Computed values

According to DFT (LDA), the (111) surface of Fe3Sn (space group Pm-3m) (4.3 Å film) has an average DOS within approximately ±0.2 eV of the Fermi level of 1.122 states/eV per atom, a spin polarization near the Fermi level of -70.72 % and a maximum spin magnetic moment on a single atom of 2.423 Bohr magnetons.
At the r2SCAN+rVV10 level, Fe$_{4}$Pd$_{4}$Ni (space group I4/mmm, #139) shows an average DOS within approximately ±0.2 eV of the Fermi level of 0.797 states/eV per atom, a spin polarization near the Fermi level of -68.44 % and a maximum spin magnetic moment on a single atom of 3.227 Bohr magnetons.
According to DFT-HSE06, the ZrIrSi (100) surface (space group Pnma, #62) (13.0 Å thin film) has an average DOS within approximately ±0.2 eV of the Fermi level of 0.485 states/eV per atom.
At the DFT-r2SCAN level, the HfTa$_{4}$C$_{5}$ (110) surface (space group I4/m, #87) (10.0 Å thin film) shows an average DOS within approximately ±0.2 eV of the Fermi level of 0.337 states/eV per atom.
At the DFT-r2SCAN level, the AuCuSn$_{2}$ (10$\bar{1}$0) surface (space group P$\bar{3}$m1, #164) (3.7 Å thin film) shows an average DOS within approximately ±0.2 eV of the Fermi level of 0.612 states/eV per atom.
According to DFT-r2SCAN, HfTa$_{2}$Ge$_{2}$ (space group P4/mbm, #127) has an average DOS within approximately ±0.2 eV of the Fermi level of 0.221 states/eV per atom.
According to DFT-r2SCAN, the U$_{2}$Co$_{2}$Sn (100) surface (space group P4/mbm, #127) (3.6 Å thin film) (remark: doubtful) has an average DOS within approximately ±0.2 eV of the Fermi level of 0.803 states/eV per atom, a spin polarization near the Fermi level of 38.64 % and a maximum spin magnetic moment on a single atom of 2.627 Bohr magnetons.
According to WC, a film, in (010) orientation, of LaCo$_{2}$Zn$_{5}$ (film thickness ~7 Å, plane indexed on the ordered lattice, Ga replacing the outermost Zn atoms) (remark: doubtful) has an average DOS within approximately ±0.2 eV of the Fermi level of 0.633 states/eV per atom.
At the DFT-HSE06 level, the cementite-type Cr$_{3}$C (010) surface (9.9 Å thin film) shows an average DOS within approximately ±0.2 eV of the Fermi level of 0.580 states/eV per atom.
At the DFT-PBEsol level, the MgScIrNi (110) surface (space group F$\bar{4}$3m, #216) (11.0 Å thin film) shows an average DOS within approximately ±0.2 eV of the Fermi level of 0.502 states/eV per atom.
According to HSE12s, the V$_{7}$Co (100) surface (space group I4/mmm, #139) (6.2 Å thin film) has an average DOS within approximately ±0.2 eV of the Fermi level of 0.870 states/eV per atom.
At the DFT-r2SCAN level, the Pd$_{3}$CuIn$_{2}$ (101) surface (space group P4/mmm, #123) (9.2 Å thin film) shows an average DOS within approximately ±0.2 eV of the Fermi level of 0.409 states/eV per atom.
At the HISS level, SrCu$_{3}$ (space group P6$_{3}$/mmc, #194) shows an average DOS within approximately ±0.2 eV of the Fermi level of 0.309 states/eV per atom.
At the DFT-PBEsol level, a film, in (001) orientation, of CaRhSn$_{2}$ (film thickness ~15 Å) (remark: doubtful) shows an average DOS within approximately ±0.2 eV of the Fermi level of 0.451 states/eV per atom.
At the HISS level, the WCr$_{2}$ (10$\bar{1}$0) surface (space group P6$_{3}$/mmc, #194) (4.1 Å thin film) shows an average DOS within approximately ±0.2 eV of the Fermi level of 0.312 states/eV per atom.
According to DFT (LDA), the (100) surface of Fe4Co5 (space group I4/mmm) (8.4 Å film) has an average DOS within approximately ±0.2 eV of the Fermi level of 1.089 states/eV per atom, a spin polarization near the Fermi level of -70.15 % and a maximum spin magnetic moment on a single atom of 3.050 Bohr magnetons.
At the DFT-HSE06 level, SrCa$_{2}$Ir (space group Cmcm, #63) shows an average DOS within approximately ±0.2 eV of the Fermi level of 0.467 states/eV per atom.
At the DFT-r2SCAN level, the (100) surface of V4N3 (space group I4/mmm) (4.0 Å film) shows an average DOS within approximately ±0.2 eV of the Fermi level of 0.523 states/eV per atom.
According to DFT-PBEsol, the Nb$_{2}$V$_{3}$Al (10$\bar{1}$0) surface (space group P6$_{3}$/mmc, #194) (12.7 Å thin film) has an average DOS within approximately ±0.2 eV of the Fermi level of 1.151 states/eV per atom.
At the DFT-PBEsol level, TiW3 (space group Immm) shows an average DOS within approximately ±0.2 eV of the Fermi level of 0.724 states/eV per atom and a Fermi velocity averaged over the Fermi surface of 4.617 10⁵ m/s.
According to DFT-HSE06, the Mg$_{3}$HfAu$_{4}$ (110) surface (space group P4/mmm, #123) (9.1 Å thin film) (remark: doubtful) has an average DOS within approximately ±0.2 eV of the Fermi level of 0.445 states/eV per atom.
According to DFT-PBEsol, a film, in (10$\bar{1}$0) orientation, of Mn$_{3}$Sn (thickness ~9 Å, Pb replacing the outermost Sn atoms) (remark: doubtful) has an average DOS within approximately ±0.2 eV of the Fermi level of 0.964 states/eV per atom, a spin polarization near the Fermi level of -6.92 % and a maximum spin magnetic moment on a single atom of 2.445 Bohr magnetons.
According to DFT-PBEsol, Sc3CP (space group Cmcm) has an average DOS within approximately ±0.2 eV of the Fermi level of 0.836 states/eV per atom, a G$_{Hill}$ of 71.34 GPa, a modulus of elasticity (Hill average) of 177.6 GPa, a Poisson's ratio ν$_{H}$ in the Hill approximation of 0.245, a longitudinal wave speed c$_{L}$ in a polycrystal of 7.587 km s⁻¹ and an aggregate shear-wave velocity V$_{S}$ of 4.411 km s⁻¹.
According to DFT-r2SCAN, BaInTeO$_{6}$ (space group P312, #149) has an average DOS within approximately ±0.2 eV of the Fermi level of 1.053 states/eV per atom.
According to DFT-PBEsol, Dy$_{2}$O$_{2}$S (space group P$\bar{3}$m1, #164) has an average DOS within approximately ±0.2 eV of the Fermi level of 2.570 states/eV per atom, a spin polarization near the Fermi level of -100 % and a maximum spin magnetic moment on a single atom of 4.829 Bohr magnetons. In the lab, Dy2O2S (P-3m1) shows an ordered moment of 4.41 μB (for Dy, 1.5 K).
According to DFT (LDA), WMo (space group Fd$\bar{3}$m, #227) (remark: doubtful) has an average DOS within approximately ±0.2 eV of the Fermi level of 0.552 states/eV per atom and a Fermi velocity averaged over the Fermi surface of 4.771 10⁵ m/s.
At the DFT-PBEsol level, the (100) surface of Ti2Nb3Ru5 (space group C2/m) (12.9 Å film) shows an average DOS within approximately ±0.2 eV of the Fermi level of 0.767 states/eV per atom.
At the HISS level, the (010) surface of NiV2Se4 (space group C2/m) (6.7 Å film) shows an average DOS within approximately ±0.2 eV of the Fermi level of 0.172 states/eV per atom.
According to r2SCAN+SOC, the Ti$_{3}$InAl$_{2}$ (110) surface (space group P4/mmm, #123) (4.0 Å thin film) has an average DOS within approximately ±0.2 eV of the Fermi level of 2.001 states/eV per atom.
At the SCAN+rVV10 level, a film, in (010) orientation, of Zr$_{3}$Pt$_{3}$ZnAl$_{2}$ (~12 Å slab cut parallel to the {10-10} planes of the hexagonal parent structure) shows an average DOS within approximately ±0.2 eV of the Fermi level of 0.609 states/eV per atom.
According to DFT-r2SCAN, MnP-type FeAs (space group Pnma, #62) (remark: not the ground state) has an average DOS within approximately ±0.2 eV of the Fermi level of 0.669 states/eV per atom, a spin polarization near the Fermi level of -32.19 % and a maximum spin magnetic moment on a single atom of 1.024 Bohr magnetons. As measured, it has an ordered moment of 0.51 μB (MnP type, for Fe, double helix).
According to SCAN+rVV10, the Sc$_{2}$Cu$_{2}$In (100) surface (space group P4/mbm, #127) (7.1 Å thin film) (remark: doubtful) has an average DOS within approximately ±0.2 eV of the Fermi level of 0.911 states/eV per atom.